Calculations on MgNiP (Pnma) with r²SCAN yield a modulus of elasticity in shear of 60.3 GPa, a Young's modulus (Y) of 156 GPa, a Poisson ratio of 0.30, a mass per unit volume of 4.70 g/cm3, an incompressibility K of 128 GPa and a universal elastic anisotropy index of 0.54.